* ordered Sc0.25In0.5Al0.25N (#82): HSE06 theoretical electronic band gap 2.8 eV